Simulation summary

When Ge4Se3Te (space group P21/m) is calculated with r²SCAN (remark: doubtful: it includes the strain energy of another functional's geometry), the ΔE_f is -0.1 eV/atom.
When monoclinic Be₂CdSe₃ (beryllium cadmium selenide) (space group Cc) is calculated with HSE, the ΔE_f is -0.8 eV/atom.
When rhombohedral Ga₇P₃As₄ (space group R3m) is calculated with HSE, the ΔE_f is -0.5 eV/atom.
When hexagonal KSrSb (potassium strontium antimonide) (space group P6₃/mmc) is calculated with r²SCAN+SOC (remark: doubtful: it includes the strain energy of another functional's geometry), the ΔE_f is -1.0 eV/atom.
We ran rev-vdW-DF2 on monoclinic Sn₄Zn₄Te₇Se (space group Cm) and found that its ΔE_f is -0.3 eV/atom.
When Ru3Co2Ni2 (space group R-3m) is calculated with r²SCAN, the ΔE_f is 0.2 eV/atom.
We ran r²SCAN on trigonal Nb₂CuCS₂ (space group P3m1) (remark: doubtful: it includes the strain energy of another functional's geometry) and found that its ΔE_f is -0.9 eV/atom.
When hexagonal In-Y-Ga compound InYGa (space group P6̄2m) is calculated with BEEF-vdW, the ΔE_f is -0.5 eV/atom.
When monoclinic TaNbO₅ (tantalum niobium oxide) (space group Cm) is calculated with r²SCAN (remark: doubtful: it relaxed to a cell whose proportions differ from the given one's by over 8%), the ΔE_f is -2.9 eV/atom.
We ran GGA-PBEsol on TiPd2Au4 (space group C2/m) and found that its ΔE_f is -0.3 eV/atom.
When rhombohedral Pd-Au compound PdAu₂ (space group R3̄m) is calculated with SG4 (remark: doubtful: it includes the strain energy of another functional's geometry), the ΔE_f is 0.0 eV/atom.
We ran BEEF-vdW on monoclinic HfZr₂S₃Se₃ (space group Cm) (remark: doubtful: it includes the strain energy of another functional's geometry) and found that its ΔE_f is -1.5 eV/atom.
We ran SOGGA on monoclinic Ti-Pt-Zn compound Ti₂Pt₃Zn (space group C2/m) (remark: doubtful: it includes the strain energy of another functional's geometry) and found that its ΔE_f is -0.8 eV/atom.
We ran DFT-LDA on cubic Ti-Co-Ni-Zn compound TiCoNiZn (space group F4̄3m) (remark: doubtful: it includes the strain energy of another functional's geometry) and found that its ΔE_f is -0.4 eV/atom.
When rhombohedral Mg₂Cd₃S₃Te₂ (space group R3m) is calculated with SCAN+rVV10 (remark: doubtful: it includes the strain energy of another functional's geometry), the ΔE_f is -0.9 eV/atom.
We ran GGA-PBEsol on tetragonal Ru-Al compound RuAl₈ (space group I4/mmm) and found that its ΔE_f is -0.2 eV/atom.
We ran HSE on tetragonal NiNbO₄ (nickel niobium oxide) (space group I4₁md) (remark: doubtful: it includes the strain energy of another functional's geometry) and found that its ΔE_f is -2.0 eV/atom.
When orthorhombic Ti-Ta-Mo compound Ti₃TaMo₈ (space group Immm) is calculated with HSE (remark: doubtful: it includes the strain energy of another functional's geometry), the ΔE_f is -0.1 eV/atom.
When monoclinic Au-Zn compound AuZn₅ (space group P2₁/m) is calculated with MACE-MPA-0 (machine-learned potential) (remark: doubtful), the ΔE_f is -0.1 eV/atom.
When La2Co2B3C (space group P1) is calculated with HSE (remark: doubtful: it includes the strain energy of another functional's geometry), the ΔE_f is -0.1 eV/atom.
We ran vdW-DF2 on trigonal CsSrSbBr₆ (space group P312) (remark: doubtful: it includes the strain energy of another functional's geometry) and found that its ΔE_f is -1.7 eV/atom.
When tetragonal Ta-Pd-Cu compound TaPd₂Cu (space group I4/mmm) is calculated with r²SCAN-L (remark: doubtful: it includes the strain energy of another functional's geometry), the ΔE_f is -0.3 eV/atom.
When tetragonal Ta₂NbVO₁₀ (tantalum niobium vanadium oxide) (space group P4̄m2) is calculated with r²SCAN, the ΔE_f is -2.9 eV/atom.
We ran DFT-LDA on cubic Mn₄RhAu₃Sb₄ (manganese rhodium gold antimonide) (space group P4̄3m) (remark: doubtful: it includes the strain energy of another functional's geometry) and found that its ΔE_f is 0.2 eV/atom.
When MgZrSn (space group P4/nmm) is calculated with r²SCAN, the ΔE_f is -0.4 eV/atom.
We ran HSE on cubic Ca-Sc-Zn-Ga compound CaScZnGa (space group F4̄3m) (remark: doubtful: it includes the strain energy of another functional's geometry) and found that its ΔE_f is -0.4 eV/atom.
We ran GGA-PBEsol on tetragonal Nb-Rh-Pt compound Nb₄RhPt₃ (space group P4/mmm) and found that its ΔE_f is -0.6 eV/atom.
When tetragonal RbLiWO₄ (rubidium lithium tungsten oxide) (space group I4̄) is calculated with GGA-PBEsol, the ΔE_f is -2.3 eV/atom.
When Ta5Nb3W8 (space group Cmm2) is calculated with r²SCAN, the ΔE_f is -0.1 eV/atom.
We ran r²SCAN on orthorhombic Zr₃TiVN₅ (zirconium titanium vanadium nitride) (space group Imm2) (remark: not the ground state) and found that its ΔE_f is -1.8 eV/atom.
We ran r²SCAN on Ca4AuAgN2 (space group Amm2) and found that its ΔE_f is -0.8 eV/atom.
When orthorhombic Ta-Nb-Co compound Ta₂Nb₆Co (space group Immm) is calculated with PET-OMat-S (machine-learned potential), the ΔE_f is 0.0 eV/atom.